PbVO3Cl (Pnma) by r2SCAN and r2SCAN+rVV10 → static relative permittivity 25.4
Mg6GeO8 (Fm-3m) by r²SCAN → static relative permittivity 8.7
MoSeCl3 (C2/c) by r2SCAN+U+rVV10 and HSE06 → static relative permittivity 6.5
BaGa2B2O7 (Cmcm) by r²SCAN → static relative permittivity 8.2